* monoclinic ordered Ga0.5Al0.5P0.5Sb0.5 in P2/m, No. 10, neutral antisite P on the Sb sublattice, simulation box of 32 atoms: DFT-HSE06 calculated gap between filled and empty levels 0.129 eV
* tetragonal MoSi7C8 in I-4m2, No. 119, B at the Si position (site 1 of 2), 1 of 14 replaced: TM (remark: doubtful: it includes the strain energy of another functional's geometry) substitution energy 0.92 eV
* tetragonal ZrNi2Si2 in I4/mmm, No. 139, Nb at the Zr position, 1 of 5 replaced: DFT-r2SCAN density of states within about 0.4 eV of the Fermi level 0.583 states/eV per atom
* hexagonal Mg3Sc3CuGe2 in P-62m, No. 189: DFT-PBEsol formation energy -0.53 eV per atom
* MoGeO2 in R-3m: DFT-r2SCAN density of states within about 0.2 eV of the Fermi level 0.327 states/eV per atom, mean Fermi velocity 6.541 10⁵ m/s
* tetragonal Cu2CrS4 in P-42m, No. 111: DFT (LDA) (remark: doubtful: the gap is so narrow that the bands may be inverted) electron effective mass 1.87 electron masses
* rhombohedral Zn in R-3m, No. 166: DFT-r2SCAN (remark: doubtful: the k-mesh, or the interpolation on it, may be too coarse) lattice constant a 2.680 Å, lattice constant c 20.55 Å
* ordered In0.875Ga0.125Se, ultrathin sheet: DFT-HSE06 (remark: doubtful) electron affinity 4.17 eV
* GaAl4N2As3 in R3m, (11-20) surface, 5.5 Å film: DFT-PBEsol (remark: doubtful: the cells may differ in a second way, such as a distortion that only some of them made, so their differences needn't come from the stated change) surface energy 0.55 J/m²
* orthorhombic Y2Pd3AgAl4 in C222, No. 21, In at the Pd position (4-fold site), 1 of 9 replaced: r2SCAN-L density of states within about 0.4 eV of the Fermi level 0.566 states/eV per atom
* tetragonal CaTi2Ga4 in I4/mmm, No. 139, neutral Ti vacancy, 28-atom simulation cell, with respect to the elemental phases: r2SCAN+rVV10 formation energy 1.84 eV
* orthorhombic Cu2GeSe3(010) surface in Cmc21, No. 36, t_film = 10.1 Å: DFT-PBEsol ionization energy 4.85 eV
* K3VO4 in I-42m, (100) surface, 13.9 Å film: DFT-PBEsol electron affinity 1.82 eV
* monoclinic Ca3Pd2As4(110) surface in C2/m, No. 12, t_film = 8.1 Å: DFT-PBEsol density of states within about 0.2 eV of the Fermi level 0.366 states/eV per atom
* rhombohedral ordered Ca2AgIn0.5Ga0.5(11-20) surface in R-3m, No. 166, t_film = 10.4 Å: DFT-r2SCAN surface energy 0.68 J/m²
* YScO3 in Pnma, (001) surface, 5.4 Å film: DFT-HSE06 mean distance to the nearest neighbour 2.060 Å, distance between the film's outermost nuclei 4.233 Å, shortest distance between two atoms 1.991 Å
* monoclinic ordered AlP0.4As0.2Sb0.4 in Cm, No. 8, neutral antisite P on the Al sublattice (next to 1 P and 3 Sb), simulation box of 30 atoms: DFT-r2SCAN mean outward shift of the defect site's first shell of neighbours 0.067 Å, largest shift of a host atom 0.236 Å
* rhombohedral Sc3O in R-3c, No. 167: DFT-HSE06 calculated band gap 0.00 eV
* TaRu6Ga5 in Cmmm, (010) surface, 12.8 Å film: rMS-RPBEl (remark: doubtful: it includes the strain energy of another functional's geometry) surface energy 1.92 J/m²
* Ba3SrNb2O9 in P-3m1, As substituting for Nb, 1 in 4: DFT-PBEsol calculated widest gap near the Fermi level 2.985 eV, calculated gap between filled and empty levels 2.985 eV
* tetragonal RuCu3Al4 in P4/mmm, No. 123, In at the Al position, 1 of 16 replaced: rev-vdW-DF2 (remark: doubtful: it includes the strain energy of another functional's geometry) substitution energy 1.27 eV
* VAlO3 in P21/m, (110) surface, 10.4 Å film: SCAN+rVV10 (remark: not the ground state) ionization energy 5.11 eV
* rhombohedral TiAu3Zn3(0001) surface in R-3, No. 148, t_film = 12.0 Å: DFT-r2SCAN magnetic moment 0.16 μB per atom
* Sr4TaTi3O12 in Im-3m, neutral O vacancy (next to 2 Ti), 40-atom cell: DFT-r2SCAN density of states within about 0.4 eV of the Fermi level 0.250 states/eV per atom
* orthorhombic Y6Au5Sn(010) surface in Cmmm, No. 65, t_film = 7.6 Å: r2SCAN+D3(BJ) density of states within about 0.2 eV of the Fermi level 0.665 states/eV per atom
* double perovskite Ba2ScTaO6 in Fm-3m, No. 225: DFT-HSE06 volume 13.9 Å³ per atom
* Sc5SbSe5, (100) slab, ~12 Å thick, indexed on the ordered crystal's axes, outermost Sc replaced by Bi: DFT (LDA) ionization energy 4.29 eV
* trigonal Ba3Hf2VO9 in P-3m1, No. 164, neutral interstitial Hf, simulation box of 30 atoms: HISS net spin moment of the cell 4 μB, largest spin moment on one atom 1.958 μB
* Al2BP3, (100) slab, ≈7-Å-thick layer, indices in the ordered crystal's lattice basis: HISS electron affinity 4.47 eV
* tetragonal ScAu4Zn3 in P4/mmm, No. 123, neutral antisite Sc on the Zn sublattice (site 1 of 3), simulation box of 32 atoms: r2SCAN+SOC density of states within about 0.4 eV of the Fermi level 0.402 states/eV per atom
* Nb3Ir in Pm-3n, Ge substituting for Nb, 1 in 24: r2SCAN+SOC density of states within about 0.4 eV of the Fermi level 0.655 states/eV per atom
* trigonal Ta2W(0001) surface in P-3m1, No. 164, t_film = 8.5 Å: DFT-HSE06 density of states within about 0.2 eV of the Fermi level 0.727 states/eV per atom